Calculated properties

Si-CH₃-terminated amorphous SiO₂ (4.1 groups per nm²), (cyclopentadienyl)tris(dimethylamido)hafnium adsorbed, in-plane cell area 1.45 nm², pressure of the gas 10 Pa | transition-state theory on HSE06-D3(BJ)//r2SCAN+rVV10 (remark: not checked against measurements; one patch of a glass that a learned potential made; the slab may have a lower form) | log10 θeq of the intact molecule at 250 °C, neglecting reactions -7.1